Computed values

At the rev-vdW-DF2 level, the band of the torsion of OH bonded to Ge (mixed with the Ge-O stretch of OH bonded to Ge; the higher in wavenumber of 2 such; one mode per cell) at the reacting site after the step Ge-O-H* + Hf(NMe2)4 → Ge-O-Hf(NMe2)3* + HNMe2 (earlier: GeCl4 binds at O-H and loses Cl as HCl, then H2O replaces the grafted group's Cl with OH, releasing HCl (three times)) on (101) surface of α-cristobalite SiO₂ with 4.9 Q³ silanols/nm² (supercell cross-section 1.6 nm²) (remark: not checked against measurements; the product may have lower forms) shows an out-of-plane IR intensity per cell of 0.3 km/mol.